{"compound": "Ru", "space_group": "Fm-3m, cubic", "system": "biaxial ε_∥ = -1%, (111) plane", "method": "rSCAN", "electronic DOS in a window of about ±0.2 eV centered on the Fermi energy [states/eV per atom]": 1.023, "average Fermi velocity [10⁵ m/s]": 7.183, "E_strain [meV atom⁻¹]": 6.361, "average in-plane stress (tensile positive) [GPa]": -7.706}
{"compound": "Y3Ni3Cd2N2", "space_group": "R-3m", "method": "MS-B86bl", "electronic DOS in a window of about ±0.4 eV centered on the Fermi energy [states/eV per atom]": 0.485}
{"compound": "2H-ZnSe", "system": "uniaxial [11-20] strain of -1.5%", "method": "DFT-HSE06", "calculated lowest direct bandgap [eV]": 2.331, "hole eff. mass (directional harmonic avg.) [m0]": 0.363, "E_strain [meV atom⁻¹]": 1.302, "applied uniaxial stress (σ > 0 for tension) [GPa]": -1.200, "experimental value": "unstrained ZnSe (wurtzite, P63mc): band gap = 2.8 eV (300 K, direct); unstrained ZnSe (zincblende, F-43m): hole mass = 0.6 m_e"}
{"compound": "O1-NiO2", "space_group": "P-3m1, trigonal", "system": "applied [11-20]–[1-100] shear of +2.25%", "method": "r2SCAN+D3(BJ)", "remark": "doubtful", "m_e* [m0]": 0.79}